First-principles data

According to r2SCAN on HSE06 geometries, Al on B's site next to B on N's site in h-BN [P63/mmc] (at the measured lattice, charge +3, spin 1/2, about Cs symmetry, nucleus: B with 3 N at 1.56 to 1.57 Å and 1 Al at 2.13 Å, part of the defect and with the most spin) (remark: in a test radical the isotropic part was over 25% off the all-electron value) has an isotropic ¹¹B hyperfine coupling constant of 180 MHz and a b(¹¹B) (A∥ = a + 2b) of 35.2 MHz.